DFT results

ωB97X-D3(BJ) predicts that gaseous WOF4 (name: tetrafluorooxotungsten) has a zero-point energy of 0.353 eV, a lowest harmonic wavenumber of 96 cm-1 and a highest harmonic wavenumber of 1126 cm-1.
ωB97X-D3(BJ) predicts that gaseous InF2(OH)⁻ (doublet, anion of: difluoro(hydroxo)indium) has a zero-point energy of 0.416 eV, a lowest harmonic wavenumber of 119 cm-1 and a highest harmonic wavenumber of 3864 cm-1.
ωB97X-D3(BJ) predicts that gaseous iPrNH2 (name: isopropylamine) has a zero-point energy of 3.306 eV.
ωB97X-D3(BJ) gives gaseous Zn(dmae)⁺ (singlet, cation of: (2-dimethylaminoethoxo)zinc) (remark: the ion is at best metastable) a zero-point energy of 3.990 eV.
ωB97X-D3(BJ) predicts that gaseous SiF2BrI⁺ (doublet, cation of: bromodifluoroiodosilane) has a zero-point energy of 0.232 eV, a lowest harmonic wavenumber of 72 cm-1 and a highest harmonic wavenumber of 1074 cm-1.
ωB97X-D3(BJ) predicts that gaseous W(NtBu)2(NMe2)2 (name: bis(tert-butylimido)bis(dimethylamido)tungsten (BTBMW)) has a zero-point energy of 11.421 eV.
ωB97X-D3(BJ) gives gaseous TiCl3(O2CH)⁺ (doublet, rearranged, cation of: trichloro(formato)titanium) a zero-point energy of 0.753 eV, a lowest harmonic wavenumber of 34 cm-1 and a highest harmonic wavenumber of 3053 cm-1.
ωB97X-D3(BJ) gives gaseous VI2⁺ (triplet, cation of: vanadium diiodide) a zero-point energy of 0.045 eV.
ωB97X-D3(BJ) gives gaseous YH3 (name: yttrium trihydride) a zero-point energy of 0.350 eV.
ωB97X-D3(BJ) predicts that gaseous S2⁻ (doublet, anion of: disulfur) has a zero-point energy of 0.039 eV and a harmonic wavenumber of 632 cm-1.
ωB97X-D3(BJ) predicts that gaseous SeOCl2⁺ (doublet, cation of: dichlorooxoselenium) has a zero-point energy of 0.135 eV.
ωB97X-D3(BJ) predicts that gaseous GeMe3(dmae) (name: (2-dimethylaminoethoxy)trimethylgermane) has a zero-point energy of 6.968 eV.
ωB97X-D3(BJ) gives gaseous InH3(AsH3)⁻ (doublet, anion of: (arsine)trihydridoindium) a zero-point energy of 1.011 eV, a lowest harmonic wavenumber of 90 cm-1 and a highest harmonic wavenumber of 2251 cm-1.
ωB97X-D3(BJ) predicts that gaseous ZnMe2(NMe3) (name: dimethyl(trimethylamine)zinc) has a zero-point energy of 5.283 eV.
ωB97X-D3(BJ) predicts that gaseous InMe2Br⁻ (doublet, anion of: bromodimethylindium) has a zero-point energy of 1.909 eV.
ωB97X-D3(BJ) predicts that gaseous Mo(CO)(PMe3)⁺ (sextet, cation of: carbonyl(trimethylphosphine)molybdenum) has a zero-point energy of 3.335 eV.
ωB97X-D3(BJ) predicts that gaseous PH2Me (name: methylphosphine) has a zero-point energy of 1.498 eV, a lowest harmonic wavenumber of 235 cm-1 and a highest harmonic wavenumber of 3168 cm-1.
ωB97X-D3(BJ) predicts that gaseous GeMe(OH)3 (name: trihydroxy(methyl)germane) has a zero-point energy of 2.131 eV.
ωB97X-D3(BJ) gives gaseous CoCl2(NH2)⁺ (sextet, cation of: amidodichlorocobalt) a zero-point energy of 0.731 eV, a lowest harmonic wavenumber of 51 cm-1 and a highest harmonic wavenumber of 3549 cm-1.
ωB97X-D3(BJ) predicts that gaseous Nb(NtBu)Br⁺ (doublet, cation of: bromo(tert-butylimido)niobium) has a zero-point energy of 3.490 eV.
ωB97X-D3(BJ) predicts that gaseous SeF5 (name: selenium pentafluoride) has a zero-point energy of 0.340 eV, a lowest harmonic wavenumber of 174 cm-1 and a highest harmonic wavenumber of 778 cm-1.
ωB97X-D3(BJ) gives gaseous PdMe⁻ (singlet, anion of: methylpalladium) a zero-point energy of 0.916 eV, a lowest harmonic wavenumber of 497 cm-1 and a highest harmonic wavenumber of 3047 cm-1.
ωB97X-D3(BJ) gives gaseous CrO2Br⁻ (triplet, anion of: bromodioxochromium) a zero-point energy of 0.181 eV.
ωB97X-D3(BJ) gives gaseous Si(NMe2)3⁺ (singlet, cation of: tris(dimethylamido)silicon) a zero-point energy of 6.909 eV.
ωB97X-D3(BJ) gives gaseous Mo(NtBu)2Cl⁺ (singlet, cation of: bis(tert-butylimido)chloromolybdenum) a zero-point energy of 6.995 eV.
ωB97X-D3(BJ) gives gaseous SiHClBrI⁻ (doublet, anion of: bromochloroiodosilane) a zero-point energy of 0.309 eV, a lowest harmonic wavenumber of 69 cm-1 and a highest harmonic wavenumber of 2186 cm-1.
ωB97X-D3(BJ) gives gaseous InMe3(py)⁺ (doublet, cation of: trimethyl(pyridine)indium) a zero-point energy of 5.358 eV.
ωB97X-D3(BJ) gives gaseous IrCp(chd)⁺ (doublet, cation of: (1,3-cyclohexadiene)(cyclopentadienyl)iridium) a zero-point energy of 5.789 eV.
ωB97X-D3(BJ) gives gaseous CoCl2(PMe3) (name: dichloro(trimethylphosphine)cobalt) a zero-point energy of 3.201 eV.
ωB97X-D3(BJ) predicts that gaseous Zr(OiPr)⁺ (triplet, cation of: isopropoxozirconium) has a zero-point energy of 2.686 eV.
ωB97X-D3(BJ) gives gaseous AlCl3(NHMe2) (name: trichloro(dimethylamine)aluminium) a zero-point energy of 2.780 eV.
ωB97X-D3(BJ) predicts that gaseous Ru(allyl)(CO)3⁺ (singlet, cation of: (allyl)tricarbonylruthenium) has a zero-point energy of 2.661 eV.